First-principles data

Zr5RuSb3 in P63/mcm
functional: r2SCAN
calculated density: 7.98 g cm⁻³
energy relative to competing phases: 82 meV atom⁻¹
E_coh: 5.43 eV/atom
DOS at E_F: 0.94 per eV per atom

Ti6AuSn intermetallic in Pm-3, #200, (110) face
functional: r2SCAN
work function φ: 3.80 eV

LiYS2O8 in I-4, #82
functional: HSE06
calculated lowest direct bandgap: 7.25 eV

Sr8Hf7ZrN16 in C2/m, (12-1) surface
functional: r2SCAN
surface energy σ: 0.82 J m-2

β-cadmium diphosphide in P43212, #96
functional: r2SCAN
calculated density: 4.13 g cm⁻³
energy relative to competing phases: -46 meV atom⁻¹
E_coh: 2.82 eV/atom
experiment: CdP2 (tetragonal): density = 4.19 g/cm³

Sr5GeSb2 in Pnma, #62
functional: r²SCAN+rVV10
calculated density: 4.41 g cm⁻³
energy relative to competing phases: -9 meV atom⁻¹
E_coh: 3.49 eV/atom

AgCuI2 (silver copper iodide) in I-42d, #122
functional: HSE06
calculated lowest direct bandgap: 2.40 eV
calculated fundamental gap including spin–orbit effects: 2.17 eV

YNi2 in Fd-3m
functional: r2SCAN
calculated VBM–CBM gap: 0.00 eV

lanthanum monosilicide (LaSi) in Cmcm, #63
functional: r2SCAN
total magnetic moment per atom: 0.00 Bohr magnetons per atom

PrNiSb2 (praseodymium nickel antimonide) in P4/nmm, #129
functional: r2SCAN
calculated density: 7.67 g cm⁻³
energy relative to competing phases: 44 meV atom⁻¹
DOS at E_F: 0.57 per eV per atom

RbSnTe2 (rubidium tin telluride) in I4/mcm, #140
functional: r2SCAN
B_0: 17 GPa

Ca2Pd2Al intermetallic in C2/c, #15, element: Pd, temperature: 1000, vacancies: 2
functional: PET-MAD, by classical dynamics
remark: an upper limit
log10 of the Pd tracer diffusion coefficient (or its upper bound) at 1000 K with 2% Pd vacancies, from MD with a universal interatomic potential: -8.39 cm²/s

Li3Bi3Si2O10 in Pc, (010) surface
functional: r2SCAN
ionization potential (IP): 5.04 eV

KCuHfS3 (potassium copper hafnium sulfide) in Cmcm, #63, (010) face
functional: r2SCAN
surface energy σ: 0.33 J m-2

CoTe7S8O32 in P1, #1
functional: r²SCANh
average volume per atom: 14.9 Å3/atom

CaMg7Zn16As16 (calcium magnesium zinc arsenide) in C2/m, #12
functional: B3LYP
average volume per atom: 20.4 Å3/atom